Simulation summary

We ran r2SCAN on Mn replacing Zn (Mn_Zn) (site 4 of 4) in CdZn2O3 (space group Cm) (25% Mn doping) and found that its lattice constant a is 12.35 Å, its unit cell dimension b is 3.358 Å, its c lattice constant is 8.048 Å, its average bond length at the dopant site (4 nearest neighbors) is 2.031 Å and its relative change in volume per atom is 1.894 %.

When a sheet of CdI2-type hafnium disulfide (5 layers thick) is calculated with PET-OMAD-S+D3(BJ) (machine-learned potential), the cleavage energy is 0.7 J/m^2.

We ran PBE on Pt replacing Ni (Pt_Ni) in NiCuAl2 (space group P4/mmm) (25% Pt doping) and found that its average DOS within approximately ±0.4 eV of the Fermi level is 0.260 states/eV per atom.

We ran PBEsol on Ga4PBi2Sb (space group I-42m) and found that its volume is 28 Å³ per atom.

When the (11-20) surface of MgCdS2 (space group P3m1) (6.1 Å film) is calculated with PBEsol, the surface energy γ is 0.5 J/m^2.

We ran r2SCAN+D4 on N replacing O (N_O) (site 4 of 5) in lanthanum metaphosphate (LaP3O9) (space group C2221) (1 in every 18 substituted) (remark: doubtful: differences from other cells or methods may come from unequal k-meshes, smearings or other settings) and found that its largest local spin magnetic moment μ_spin is 0.577 μB.

When ordered Sn0.5Si0.5O2 (space group I41/amd) is calculated with r2SCAN+rVV10 (remark: doubtful: it includes the strain energy of another functional's geometry), the ΔHf is -2.4 eV atom⁻¹.

We ran HSE06 on the double perovskite strontium nickel tungstate(100) surface (space group I4/m) (11.2 Å thick film) (remark: not the ground state) and found that its E_vac − E_VBM is 6.3 eV.